Task: estimate the DFT-HSE06 result for Ba2ZnAl (Imm2).
Answer: calculated E_gap 0.00 eV